crystal  system  theory  remark  Bader charge of O (ground state) [e]  Bader charge of O (with the core hole, counting its charge) [e]
hydroxylated monoclinic HfO<sub>2</sub>(-111) surface (2.3 terminal OH/nm², 2.3 bridging OH/nm²)  surface O atom (bonded to H and Hf, and to Ru of the adsorbate; 0.1 Å above the adsorbate-free surface's top heavy atom) beside the adsorbed product of the step Ru(dmbd)(CO)3 → Ru(dmbd)(CO)2* + CO (dmbd = 2,3-dimethylbutadiene), areal coverage of 0.76 per square nanometer  r²SCAN on r²SCAN+rVV10 geometries  the product may have lower forms  -1.29  -0.85